Computed values

CH3N(C)CH2CNCH2 adsorbed on the Co(0001) surface by RPBE//rev-vdW-DF2 (remark: the same calculation in rev-vdW-DF2 missed its lab check) → formation energy relative to CH4(g), NH3(g) and H2(g) 8.69 eV
Mo(cyclo[CCHCHCHCH]) adsorbed on Mo(111) by optB88-vdW//rev-vdW-DF2 (remark: the same calculation in rev-vdW-DF2 missed its lab check) → formation energy relative to Mo(s), CH4(g) and H2(g) 4.20 eV
interstitial Cl in amorphous In-Ga-Zn oxide (In:Ga:Zn = 5:1:6), at a site where it rests at charge -1 as a chloride ion, with Cl bonded to Zn at 2.42 Å, Ga at 2.69 Å, Zn at 2.75 Å, In at 2.85 Å, Fermi level at the conduction band minimum, against ½Cl2 by HSE06 (relaxed in HSE06) (remark: a learned potential made the glass; not checked against measurements; one site in one model) → charged-state formation energy (q = -1) -0.89 eV
an interstitial O2 molecule in amorphous In-Ga-Zn oxide (In:Ga:Zn = 1:3:2), at a site beside a void where it rests at charge 0 as a triplet O2 molecule, with O bonded to no metal, and O bonded to no metal, Fermi level at the conduction band minimum, against O2 gas by HSE06 (remark: a learned potential made the glass; not checked against measurements, and a related check on crystals missed; without dispersion; one site in one model) → charged-state formation energy (q = 0) 0.89 eV, charged-state formation energy (q = -1) 0.16 eV, charged-state formation energy (q = -2) -0.57 eV
CH2NH2 adsorbed on Al/Sc-terminated Al3Sc(111) by optB88-vdW//rev-vdW-DF2 (remark: the same calculation in rev-vdW-DF2 missed its lab check) → formation energy relative to CH4(g), NH3(g) and H2(g) 0.42 eV
Ru(CH3C(O)CC(CH3)O)(acac)2 adsorbed on Ru/Si-terminated CsCl-type RuSi(110), acac: acetylacetonate by rev-vdW-DF2 (remark: this method missed its lab check) → E_form using solid Ru and CH4, H2O and H2 gases as references 14.83 eV
Ti(N(CH3)2)Cl2 on the mixed N/Ti termination of TiN(100) by r2SCAN+rVV10//rev-vdW-DF2 (remark: the same calculation in rev-vdW-DF2 missed its lab check) → formation energy relative to Ti(s), CH4(g), NH3(g), HCl(g) and H2(g) -3.74 eV
Al(iPr2AMD)(C2H5) adsorbed on NiAl(110) with mixed Al–Ni termination, iPr-amd: N,N'-diisopropylacetamidinate by r2SCAN+rVV10//rev-vdW-DF2 (remark: the same calculation in rev-vdW-DF2 missed its lab check) → E_form using solid Al and CH4, NH3 and H2 gases as references 6.28 eV
CH2C(O)CHC(CH)O adsorbed on O-precovered Rh(111) with 6.0 O atoms per nm², slab area 1.01 × 10⁻¹⁴ cm² per cell by r2SCAN+rVV10//rev-vdW-DF2 (remark: the same calculation in rev-vdW-DF2 missed its lab check on clean surfaces; the slab's lower magnetic state isn't used) → formation energy relative to CH4(g), H2O(g) and H2(g) 7.10 eV, adsorption energy difference from the bare surface (positive if weaker) 1.07 eV
SiHN(CH3)2 on (010)-oriented NiSi with a mixed Ni/Si terminating layer (crystal axes chosen so that b < a < c) by RPBE//rev-vdW-DF2 (remark: the same calculation in rev-vdW-DF2 missed its lab check) → formation energy relative to CH4(g), NH3(g), SiH4(g) and H2(g) 1.24 eV
atomic Si adsorbed on Si-terminated IrSi(011) (axes b < a < c) by optB88-vdW//rev-vdW-DF2 (remark: the same calculation in rev-vdW-DF2 missed its lab check) → formation energy relative to SiH4(g) and H2(g) -0.59 eV
adsorbed cyclo[C(C(CH3)2)CHCHC(CH3)CHCH] on the Ru(0001) surface by rev-vdW-DF2 (remark: this method missed its lab check) → formation energy relative to CH4(g) and H2(g) 5.83 eV
CNH2(ads) on CoAl(110) with Al/Co termination by rev-vdW-DF2 (remark: this method missed its lab check) → formation energy relative to CH4(g), NH3(g) and H2(g) 0.61 eV
SiCl2SiCl3 adsorbed on Sc/Si-terminated ScSi(010) (axes c < a < b) by rev-vdW-DF2 (remark: this method missed its lab check; a bond is so stretched that an adsorbate may be little more than its pieces) → formation energy relative to HCl(g), SiH4(g) and H2(g) -7.09 eV
SiHBr adsorbed on Si-terminated TiSi(210) (axes b < c < a) by RPBE//rev-vdW-DF2 (remark: the same calculation in rev-vdW-DF2 missed its lab check) → formation energy relative to SiH4(g), HBr(g) and H2(g) -0.91 eV
CH3C(CH3)NCCHN(ads) on CoSi(100) with Co/Si termination by rev-vdW-DF2 (remark: this method missed its lab check) → formation energy relative to CH4(g), NH3(g) and H2(g) 5.29 eV
atomic Mo adsorbed on Si-terminated tetragonal MoSi2(112) by rev-vdW-DF2 (remark: this method missed its lab check) → formation energy with respect to Mo(s) 0.70 eV
interstitial fluorine in amorphous indium gallium zinc oxide (In:Ga:Zn = 1:4:1), site of a twofold-coordinated fluoride anion at charge -1, F–Ga and F–In distances of 2.02 and 2.11 Å respectively, Fermi energy at the conduction band edge, with respect to ½F2 by HSE06 (relaxed in HSE06) (remark: a learned potential made the glass; not checked against measurements; one site in one model) → charged-state formation energy (q = -1) -3.51 eV
NH2NH adsorbed on Ir(111) precovered with 1.2 (MeCp) per nm², 1.61 nm² cell by r2SCAN+rVV10//rev-vdW-DF2 (remark: the same calculation in rev-vdW-DF2 missed its lab check on clean surfaces) → formation energy relative to NH3(g) and H2(g) 0.62 eV
SiBrN(CH3)2 adsorbed on Si-terminated TaSi2(10-12) by optB88-vdW//rev-vdW-DF2 (remark: the same calculation in rev-vdW-DF2 missed its lab check) → E_f vs. CH4(g), NH3(g), SiH4(g), HBr(g) and H2(g) -0.76 eV
one F atom replacing one O atom in amorphous Ga-Zn oxide (Ga:Zn atomic ratio 2:1), O site, originally CN = 4 with r(O–Ga) = 1.85, 1.92 Å and r(O–Zn) = 2.20, 2.24 Å, EC − EF = 0, w.r.t. ½F2 and ½O2 by DD-PBE0 (remark: a learned potential made the glass; not checked against measurements; one site in one model; may include the glass's own relaxation; includes a lasting rearrangement of the glass) → charged-state formation energy (q = -1) 0.80 eV
one H2O molecule incorporated in a-Ga2O3 (intact or as two OH groups), at a site beside a void where it rests at charge 0 as a whole molecule, with O bonded to Ga at 2.20 Å, Fermi level at the conduction band minimum, against water vapour by HISS (remark: a learned potential made the glass; not checked against measurements, and a related check on crystals missed; without dispersion; one site in one model) → charged-state formation energy (q = 0) -0.10 eV
F occupying the oxygen site in amorphous 1:1:4 In-Ga-Zn oxide, O site, host d(O–Zn) = 1.87, 1.92, 1.93 Å and d(O–In) = 2.24 Å, EF = E_CBM, μ = ½E(F2) and ½E(O2) by DD-PBE0 (remark: a learned potential made the glass; not checked against measurements; one site in one model) → charged-state formation energy (q = +1) -0.20 eV, charged-state formation energy (q = -1) 0.10 eV
oxygen vacancy in amorphous mixed In–Ga oxide, metal ratio In:Ga = 2:1, site-averaged, EF at the CBM, relative to ½O2 by HSE06 (relaxed in HSE06) (remark: a learned potential made the glass; not checked against measurements) → charged-state formation energy (q = +2) 2.59 eV